When the point defect Ta_{Mo}[0] in NbMo2TaS8 (niobium molybdenum tantalum sulfide) (P-6m2) (36-atom supercell, elemental reference states) is calculated with PBE+D3(BJ), the formation energy is -0.49 eV. When the point defect Sb_{Te}[0] in Sb2Se2Te (R3m) (biaxially strained by +2% in the (0001) plane, supercell of 35 atoms, pure-element chemical potentials) is calculated with PBE+D3(BJ), the formation energy is 0.69 eV. We ran PET-MAD-S 1.6 (machine-learned potential) on a neutral Ba vacancy in ThCr2Si2-type BaRh2As2 (I4/mmm) (25-atom cell, from the pure elements) and found that its formation energy is 2.65 eV. When the point defect Si_{Sn}[0] in Si4Ge3Sn (P3m1) (32-atom supercell, elemental reference states) is calculated with LDA (remark: doubtful: it includes the strain energy of another functional's geometry), the formation energy is -0.21 eV.